Computed values

| crystal | case | functional | remark | (+1/0) charge transition level above the VBM of GaN [eV] |
|---|---|---|---|---|
| interstitial H near the SiO₂/GaN(11̄00) interface | on the a-SiO₂ side, 0.1 Å from interface 1, bonds to N: 1 at charge +1, 1 at charge -1 | TASK | one site in one model; the H stays a proton, with its electrons on the stack's own atoms; its depth differs with its charge; the same calculation in HSE06 missed its lab check | 2.51 |